Simulation summary

At the r²SCAN level, LaMg4Ag5 (P4/mmm) shows a width of hyperbolic range of 0.00 eV and a mean interband ε2 from 800 to 2500 nm of 37.
According to r2SCAN+rVV10, K2UZrS6 (P21/c) has an electrons per atom (filled shells, K 3p) of 6.0, a band centre from the valence band top (filled shells, K 3p) of -12.82 eV, an electrons per atom (filled shells, U 6d) of 3.0, an electrons per atom (filled shells, U 5f) of 2.8, a band centre from the valence band top (filled shells, U 5f) of -1.59 eV and an electrons per atom (filled shells, Zr 4d) of 2.6.
At the r²SCAN level, TbCoSn2 (P-1) shows a mean Bader charge (Tb) of 1.55 e, a mean Bader charge (Co) of -0.64 e and a mean Bader charge (Sn) of -0.45 e.
At the r²SCAN level, Ca2PdZn3 (R-3m) shows an absorption of a small sphere in water (400 to 700 nm) of 33 μm²/μm³ and an absorption of a small sphere in water (700 to 1350 nm) of 3.7 μm²/μm³.